HSE06 hybrid DFT predicts that Cu2ZnSiTe2Se2 in C2 has a theoretical minimum direct band gap of 1.36 eV.